Task: estimate the DFT-r2SCAN result for orthorhombic V14WRu [#65].
Answer: average volume per atom 13.4 Å3/atom

Task: estimate the DFT-r2SCAN result for tetragonal Mg3InSn4 [#123].
Answer: plasma frequency ω_p 8.02 eV, √⟨v_F²⟩ 12.0 ×10⁵ m/s, ρλ 9.78 ×10⁻¹⁶ Ω m², smallest principal plasma frequency 6.66 eV, ħω_p (max) 8.62 eV and resistivity–mean free path product along the best axis 8.78 ×10⁻¹⁶ Ω m²

Task: estimate the DFT-r2SCAN result for monoclinic Nb4BSe5 [#12].
Answer: elastic constant C46 -7.7 GPa

Task: estimate the DFT-r2SCAN result for monoclinic LiDyO2 [#14].
Answer: average electron effective mass 0.47 m0

Task: estimate the r2SCAN+rVV10 result for orthorhombic Cs2CdBrCl3 [#71].
Answer: density of states effective mass for electrons 0.54 m0, N_C (300 K) 9.9e+18 cm^-3, energy offset of the second conduction band from the first 2.01 eV, valence-band hole effective mass 0.84 m0, density of states effective mass of holes 1.9 m0 and valence-band effective DOS at 300 K 6.6e+19 cm^-3

Task: estimate the r2SCAN+rVV10 result for orthorhombic CsCuThSe3 [#63].
Answer: average volume per atom 30.1 Å3/atom

Q: What does DFT-r2SCAN give for Ca2Pd4Ga3 [Cmce]?
A: The EFG tensor eigenvalue V_zz for Ca is 0.82 ×10²¹ V/m², the η of the EFG at Ca is 0.51, the absolute value of eQV_zz/h at the calcium nucleus is 0.809 MHz and the highest Ca NQR frequency is 0.169 MHz.

Task: estimate the r2SCAN+rVV10 result for monoclinic TiNbSe4 [#12].
Answer: wavelength of the reflectance dip 480 nm and reflectivity at the bottom of the spectral dip 23 %

Q: What does DFT-HSE06 give for monoclinic Ca2CoVO6 [#11]?
A: The calculated minimum direct band gap is 2.76 eV.

Task: estimate the DFT-r2SCAN result for cubic Ti2TaNb [#216].
Answer: logarithmic volume derivative of the magnetic moment 1.75 and inverse volume compressibility 142 GPa

Q: What does DFT-r2SCAN give for Cu2HgSiS4 [Pmn21]?
A: The energy separation ΔE to the next valence band is 0.02 eV.

Task: estimate the DFT-r2SCAN result for CaZrIr2Al [I-4m2].
Answer: absolute value of eQV_zz/h at the zirconium nucleus 22.9 MHz, highest Zr NQR frequency 6.87 MHz, EFG tensor eigenvalue V_zz for Al 0.88 ×10²¹ V/m², η of the EFG at Al 0.00, absolute value of eQV_zz/h at the aluminum nucleus 3.12 MHz and highest Al NQR frequency 0.935 MHz

Task: estimate the r2SCAN+rVV10 result for triclinic C22H28I4N4O2PtS2 [#2].
Answer: average Bader charge of N -1.30 e, average Bader charge of H 0.11 e, average Bader charge of Pt 0.07 e, average Bader charge of C 0.23 e, average Bader charge of O -1.21 e and average Bader charge of S 0.10 e

Q: What does DFT-r2SCAN give for orthorhombic VWCr [#63]?
A: The occupation n_3d per V atom is 3.9, the V 3d-band center vs. E_F (occupied states) is -1.70 eV, the occupation n_5d per W atom is 5.0, the W 5d-band center vs. E_F (occupied states) is -2.64 eV, the occupation n_3d per Cr atom is 5.2 and the Cr 3d-band center vs. E_F (occupied states) is -1.79 eV.

Q: What does DFT-r2SCAN give for rhombohedral YAuAl4Ge2 [#166]?
A: The average volume per atom is 19.8 Å3/atom.

Task: estimate the DFT-r2SCAN result for MgTiIn [Pmmn].
Answer: occupation n_3d per Ti atom 2.9, Ti 3d-band center vs. E_F (occupied states) -1.25 eV, occupation n_5s per In atom 1.4, In 5s-band center vs. E_F (occupied states) -6.06 eV, occupation n_5p per In atom 2.9 and In 5p-band center vs. E_F (occupied states) -2.89 eV